DFT results

compound	symmetry	functional	result	lab value
monoclinic bismuth titanium niobate (Bi₃TiNbO₉)	P2₁	hybrid DFT (HSE06)	calculated minimum direct band gap 4.06 eV	Bi3TiNbO9 (Cmc21): band gap = 3.1 eV
monoclinic ZrVO₄	P2/c	hybrid DFT (HSE06)	calculated minimum direct band gap 3.02 eV; calculated fundamental gap including spin–orbit effects 2.93 eV	-
tetragonal CuCdAlTe₃	I4̄2d	hybrid DFT (HSE06)	calculated minimum direct band gap 1.89 eV; calculated fundamental gap including spin–orbit effects 1.64 eV	-
tetragonal LaZnPO	P4/nmm	hybrid DFT (HSE06)	calculated minimum direct band gap 1.41 eV	band gap = 1.5 eV (approximate)
triclinic AsTeSe₂	P1	HSEsol	calculated minimum direct band gap 1.50 eV; calculated fundamental gap including spin–orbit effects 1.31 eV; crystal density 4.43 g cm⁻³; decomposition energy (negative if stable) 55 meV atom⁻¹	-
orthorhombic SrCu₃O₄	Cmmm	r2SCAN+U	calculated minimum direct band gap 1.55 eV	-
orthorhombic Hf₂ZrN₄	Pnma	hybrid DFT (HSE06)	calculated minimum direct band gap 0.54 eV	-
scheelite-type europium(II) molybdate	-	hybrid DFT (HSE06)	calculated minimum direct band gap 0.89 eV	-
tetragonal HgBeSe₂	I4̄2d	hybrid DFT (HSE06)	calculated minimum direct band gap 1.86 eV	-
AgGaGeS4	I-4	hybrid DFT (HSE06)	calculated minimum direct band gap 3.24 eV	AgGaGeS4 (Fdd2): band gap = 2.8 eV
rhombohedral LiLa₂FeO₆	R3̄	hybrid DFT (HSE06)	calculated minimum direct band gap 2.86 eV; calculated fundamental gap including spin–orbit effects 2.74 eV	-
AgAlTe2	I-42d	r2SCANh	calculated minimum direct band gap 2.25 eV; calculated fundamental gap including spin–orbit effects 2.07 eV; crystal density 5.29 g cm⁻³; decomposition energy (negative if stable) -55 meV atom⁻¹	band gap = 2.35 eV (chalcopyrite), band gap = 2.2 eV (chalcopyrite)
triclinic silver ditungstate (Ag₂W₂O₇)	P1̄	hybrid DFT (HSE06)	calculated minimum direct band gap 2.94 eV	-
InAsO3	Pnma	hybrid DFT (HSE06)	calculated minimum direct band gap 3.47 eV	-
tetragonal Zn₃BeSe₄	I4̄2m	hybrid DFT (HSE06)	calculated minimum direct band gap 2.91 eV; crystal density 5.04 g cm⁻³; decomposition energy (negative if stable) 13 meV atom⁻¹	-
tetragonal Ag₂GaBO₄	I4̄	hybrid DFT (HSE06)	calculated minimum direct band gap 2.45 eV; crystal density 6.62 g cm⁻³; decomposition energy (negative if stable) 71 meV atom⁻¹	-